transition-state theory on rev-vdW-DF2//r²SCAN+rVV10 gives the reaction Ru(dmpd)2 → C14H21Ru* + H* (by C-H scission; Ru(dmpd)2 = bis(2,4-dimethylpentadienyl)ruthenium) at a full inhibitor layer of aniline (bound by aniline → C6H6N* + ½ H2; 1.9 per nm²), less one molecule per cell, on bare Ru(0001) (1.57 nm² cell, gas at 10 Pa) (remark: not checked against measurements; with estimated vibrations) a log10 of the net rate per site in s⁻¹ at 150 °C, ignoring competing reactions of 4.2, a log10 of the net rate per site in s⁻¹ at 250 °C, ignoring competing reactions of 4.1 and a log10 of the net rate per site in s⁻¹ at 350 °C, ignoring competing reactions of 4.1.